formula; symmetry; system; theory; result
ordered CdSe0.5Te0.5; #156; (11-20) slab, 9.1 Å thick; PBE+D3; IP 5.60 eV
silver; #166; (11-20) slab, 5.7 Å thick; r²SCAN; "average nearest-neighbor distance ⟨dNN⟩ 2.810 Å; film thickness measured between the outermost atomic centers 4.148 Å; shortest interatomic distance d_min 2.804 Å"